DFT results

1. HfTa3Si4 (space group Pmm2): r2SCAN DOS within ~0.2 eV of E_F 0.397 states/eV per atom
2. SrIn2Si2 (space group P4mm, no. 99): TPSS (remark: doubtful) DOS within ~0.2 eV of E_F 0.144 states/eV per atom
3. LaYTe6 (space group Amm2, no. 38): PBE (remark: doubtful) DOS within ~0.2 eV of E_F 0.264 states/eV per atom
4. AuInSTe (space group R3m): PBE (remark: doubtful: the average over energy may be far from the value at the Fermi level itself, and can even change the other way) DOS within ~0.2 eV of E_F 0.083 states/eV per atom